Calculated properties

compound	symmetry	method	result
LiHg<sub>2</sub>BSe<sub>4</sub>	I-4	GGA-PBEsol	shear modulus (VRH average) 19.53 GPa; aggregate Young's modulus Y (VRH) 51.88 GPa; stiffness matrix element C11 70.36 GPa; stiffness matrix element C12 44.30 GPa; stiffness matrix element C13 40.00 GPa
Ti3MoCN3	R3m	PET-MAD-S 1.6 (machine-learned potential)	shear modulus (VRH average) 137.1 GPa; aggregate Young's modulus Y (VRH) 350.2 GPa; stiffness matrix element C11 432.0 GPa; stiffness matrix element C12 164.9 GPa; stiffness matrix element C13 184.7 GPa; stiffness matrix element C33 424.8 GPa
ordered CuIn<sub>0.5</sub>Ga<sub>0.5</sub>Se<sub>1.5</sub>S<sub>0.5</sub>	Cm	GGA-PBEsol	shear modulus (VRH average) 27.24 GPa; aggregate Young's modulus Y (VRH) 72.40 GPa; largest normal-mode wavenumber at the simulation cell's Brillouin-zone center 319.3 cm⁻¹; energy of mixing ΔE<sub>mix</sub> (reference states: Cu<sub>2</sub>InGaS<sub>4</sub> and Cu<sub>2</sub>InGaSe<sub>4</sub>, both in space group I-42m) 2.663 meV/atom; ν<sub>VRH</sub> 0.329; longitudinal sound velocity v<sub>l</sub> (polycrystalline) 4.403 km s⁻¹
Fe<sub>2</sub>NiPd	Cmmm	EAM (force field)	shear modulus (VRH average) 47.46 GPa; aggregate Young's modulus Y (VRH) 128.7 GPa; ν<sub>VRH</sub> 0.356; longitudinal sound velocity v<sub>l</sub> (polycrystalline) 4.801 km s⁻¹; isotropic aggregate V<sub>S</sub> 2.273 km s⁻¹; Θ<sub>D</sub> (elastic) 328.0 K
W<sub>4</sub>CuAl<sub>5</sub>	P4/mmm	PET-OMat-S (machine-learned potential)	shear modulus (VRH average) 41.84 GPa; aggregate Young's modulus Y (VRH) 114.9 GPa; stiffness matrix element C11 174.3 GPa; stiffness matrix element C12 164.6 GPa; stiffness matrix element C13 103.7 GPa; stiffness matrix element C33 276.2 GPa
Mg<sub>2</sub>Sc<sub>6</sub>NO	Fm-3m	HSE	shear modulus (VRH average) 73.40 GPa; aggregate Young's modulus Y (VRH) 174.6 GPa; stiffness matrix element C11 168.4 GPa; stiffness matrix element C12 56.44 GPa; stiffness matrix element C44 88.01 GPa; ν<sub>VRH</sub> 0.190
Sr<sub>3</sub>P<sub>2</sub> (strontium phosphide)	P-3m1	GGA-PBEsol	shear modulus (VRH average) 18.70 GPa; aggregate Young's modulus Y (VRH) 48.35 GPa; stiffness matrix element C11 74.87 GPa; stiffness matrix element C12 34.46 GPa; stiffness matrix element C13 32.57 GPa
InB<sub>4</sub>NAs<sub>4</sub>	R3m	GGA-PBEsol	shear modulus (VRH average) 97.57 GPa; aggregate Young's modulus Y (VRH) 235.0 GPa; stiffness matrix element C11 285.5 GPa; stiffness matrix element C12 60.06 GPa; stiffness matrix element C13 46.44 GPa
CuMg2GaS4	I-4	GGA-PBEsol	shear modulus (VRH average) 24.65 GPa; aggregate Young's modulus Y (VRH) 66.25 GPa; stiffness matrix element C11 91.40 GPa; stiffness matrix element C12 60.15 GPa; stiffness matrix element C13 61.14 GPa
Sr<sub>2</sub>NF (strontium nitride fluoride)	R-3m	GGA-PBEsol	shear modulus (VRH average) 36.26 GPa; aggregate Young's modulus Y (VRH) 90.66 GPa; stiffness matrix element C11 128.5 GPa; stiffness matrix element C12 36.20 GPa; stiffness matrix element C13 33.60 GPa
Na<sub>3</sub>InI<sub>2</sub>Cl<sub>4</sub>	P-1	GGA-PBEsol	shear modulus (VRH average) 7.30 GPa; aggregate Young's modulus Y (VRH) 19.42 GPa; largest normal-mode wavenumber at the simulation cell's Brillouin-zone center 231.1 cm⁻¹; energy of mixing ΔE<sub>mix</sub> (reference states: Na<sub>3</sub>InCl<sub>6</sub> and Na<sub>3</sub>InI<sub>6</sub>, both in space group R-3) 14.97 meV/atom; ν<sub>VRH</sub> 0.330; longitudinal sound velocity v<sub>l</sub> (polycrystalline) 2.947 km s⁻¹
BaPtZn	P63/mmc	PET-OMat-S (machine-learned potential)	shear modulus (VRH average) 15.39 GPa; aggregate Young's modulus Y (VRH) 41.87 GPa; stiffness matrix element C11 80.38 GPa; stiffness matrix element C12 58.03 GPa; stiffness matrix element C13 34.08 GPa; stiffness matrix element C33 56.51 GPa
RbKPtH<sub>2</sub>	R3m	MACE-MPA-0+D3(BJ) (machine-learned potential)	shear modulus (VRH average) 5.30 GPa; aggregate Young's modulus Y (VRH) 14.61 GPa; stiffness matrix element C11 24.14 GPa; stiffness matrix element C12 16.54 GPa; stiffness matrix element C13 15.51 GPa; stiffness matrix element C33 41.24 GPa
ZnSiO<sub>3</sub> (zinc metasilicate)	R32	GGA-PBEsol	shear modulus (VRH average) 87.01 GPa; aggregate Young's modulus Y (VRH) 231.8 GPa; stiffness matrix element C11 365.2 GPa; stiffness matrix element C12 219.4 GPa; stiffness matrix element C13 117.3 GPa
NaBaAs	P6<sub>3</sub>/mmc	GGA-PBEsol	shear modulus (VRH average) 7.22 GPa; aggregate Young's modulus Y (VRH) 20.16 GPa; stiffness matrix element C11 44.97 GPa; stiffness matrix element C12 44.36 GPa; stiffness matrix element C13 9.81 GPa; stiffness matrix element C33 72.19 GPa
Ti2VMoN2	Imm2	MACE-MPA-0 (machine-learned potential)	shear modulus (VRH average) 78.97 GPa; aggregate Young's modulus Y (VRH) 209.4 GPa; ν<sub>VRH</sub> 0.326; longitudinal sound velocity v<sub>l</sub> (polycrystalline) 6.954 km s⁻¹; isotropic aggregate V<sub>S</sub> 3.535 km s⁻¹; Θ<sub>D</sub> (elastic) 517.3 K
RbAuS<sub>2</sub>	P4/mbm	GGA-PBEsol	shear modulus (VRH average) 13.27 GPa; aggregate Young's modulus Y (VRH) 34.11 GPa; stiffness matrix element C11 35.20 GPa; stiffness matrix element C12 14.40 GPa; stiffness matrix element C13 13.09 GPa
Al4PAs2Sb	I-4	GFN1-xTB (tight binding)	shear modulus (VRH average) 27.60 GPa; aggregate Young's modulus Y (VRH) 73.18 GPa; stiffness matrix element C11 94.57 GPa; stiffness matrix element C12 58.73 GPa; stiffness matrix element C13 58.12 GPa; stiffness matrix element C33 91.56 GPa
Ta<sub>2</sub>ZnC	R3m	PET-OMat-S (machine-learned potential)	shear modulus (VRH average) 91.91 GPa; aggregate Young's modulus Y (VRH) 231.7 GPa; stiffness matrix element C11 318.4 GPa; stiffness matrix element C12 121.3 GPa; stiffness matrix element C13 87.96 GPa; stiffness matrix element C33 241.1 GPa
HgSb<sub>2</sub>Se<sub>2</sub>Cl<sub>2</sub>	C2/m	GGA-PBEsol	shear modulus (VRH average) 8.33 GPa; aggregate Young's modulus Y (VRH) 21.89 GPa; ν<sub>VRH</sub> 0.314; longitudinal sound velocity v<sub>l</sub> (polycrystalline) 2.292 km s⁻¹; isotropic aggregate V<sub>S</sub> 1.194 km s⁻¹
Rh<sub>2</sub>PdAl	I4/mmm	PET-MAD-S 1.6 (machine-learned potential)	shear modulus (VRH average) 65.19 GPa; aggregate Young's modulus Y (VRH) 176.6 GPa; stiffness matrix element C11 244.7 GPa; stiffness matrix element C12 204.7 GPa; stiffness matrix element C13 166.5 GPa; stiffness matrix element C33 258.6 GPa
ordered Ta<sub>0.25</sub>Nb<sub>0.75</sub>C	Pm-3m	SevenNet-0 (machine-learned potential)	shear modulus (VRH average) 135.8 GPa; aggregate Young's modulus Y (VRH) 354.5 GPa; stiffness matrix element C11 605.9 GPa; stiffness matrix element C12 151.9 GPa; stiffness matrix element C44 95.01 GPa; ν<sub>VRH</sub> 0.305
ordered WS<sub>1.5</sub>Te<sub>0.5</sub>	Imm2	rVV10	shear modulus (VRH average) 33.30 GPa; aggregate Young's modulus Y (VRH) 81.90 GPa; ν<sub>VRH</sub> 0.230
SrMg<sub>2</sub>H<sub>6</sub>	P4/mmm	MACE-MPA-0 (machine-learned potential)	shear modulus (VRH average) 25.32 GPa; aggregate Young's modulus Y (VRH) 62.72 GPa; stiffness matrix element C11 73.69 GPa; stiffness matrix element C12 8.70 GPa; stiffness matrix element C13 29.94 GPa; stiffness matrix element C33 82.35 GPa